First-principles data

DFT-HSE06 gives interstitial In in zinc-blende InP (F-43m) (in its lowest form at each charge) an isotropic principal value of the elastic dipole (positive if it expands the crystal) (charge +1, Fermi level at the valence band top) of 13.8 eV.